DFT results

We ran r2SCAN on Ag7Cu3 (C2/m) and found that its minimum first-shell coordination distance d_min of Ag is 2.615 Å and its longest Ag bond length in the first coordination shell is 3.016 Å. When AgInSn (C2/m) is calculated with r2SCAN, the minimum first-shell coordination distance d_min of Ag is 2.806 Å and the longest Ag bond length in the first coordination shell is 2.928 Å. When Ag3LaGa2O6 (C2/m) is calculated with HSE06, the minimum first-shell coordination distance d_min of Ag is 2.076 Å and the longest Ag bond length in the first coordination shell is 2.081 Å. We ran r2SCAN on AgCu3Zn4 (P4/mmm) (+0.75% uniaxial strain along [001]) (remark: doubtful: the k-mesh, or the interpolation on it, may be too coarse) and found that its minimum first-shell coordination distance d_min of Ag is 2.672 Å and its average strain perpendicular to the loading direction is -0.318 %. We ran r2SCAN on Ag8In3 (C2/m) and found that its minimum first-shell coordination distance d_min of Ag is 2.919 Å and its longest Ag bond length in the first coordination shell is 3.046 Å. We ran r2SCAN on Al4AgMgBa2 (C2/m, no. 12) (+0.8% uniaxial strain parallel to [010]) (remark: doubtful: the k-mesh, or the interpolation on it, may be too coarse) and found that its minimum first-shell coordination distance d_min of Ag is 2.652 Å and its longest Ag bond length in the first coordination shell is 2.680 Å. When Ag2BaGeSe3S (Cm, no. 8) is calculated with r2SCAN, the minimum first-shell coordination distance d_min of Ag is 2.605 Å and the longest Ag bond length in the first coordination shell is 2.742 Å. When InAg2SeS2 (Cc, no. 9) is calculated with r2SCAN, the minimum first-shell coordination distance d_min of Ag is 2.466 Å and the longest Ag bond length in the first coordination shell is 2.603 Å.